Calculated properties

At the r2SCAN meta-GGA level, the (10-12) surface of Ti3SiC2 in P63/mmc shows a work function of 3.49 eV. When Ti3SiC2 (P63/mmc) is measured, the work function is 5.07 eV.
At the r2SCAN meta-GGA level, the (2 1 0) surface plane of MnZr4Si in P4/mcc, #124 shows a work function of 3.64 eV.
According to r2SCAN+U+rVV10, MnRuO3(SO4) in P-3 has an energy of formation of -1.41 eV/atom.
At the r2SCAN meta-GGA level, WSr3P4 in Pbca, #61 shows a volume of 27.6 Å³/atom.
At the r2SCAN+rVV10 level, VNbS4 in Pmma, #51 shows an energy of formation of -1.13 eV/atom.
According to PBEsol+DMFT at 600 K with a fixed double counting, paramagnetic, NbVN2 in P63/mmc has a paramagnet's gap by DMFT of 0.0 eV, a mass enhancement by DMFT of 2.18, an electronic heat capacity coefficient γ by DMFT, per formula unit of 11.8 mJ/(mol K²), a largest instantaneous local moment along one axis by DMFT of 2.01 μB and a paramagnet's largest lasting local moment along one axis by DMFT of 1.08 μB.
At the r2SCAN+U level, Al2MnCaO6 in C2/m, #12 shows a volume of 11.4 Å³/atom.
At the r2SCAN+U level, VBa2O4 in I4/mmm, #139 shows a bulk modulus of 102 GPa.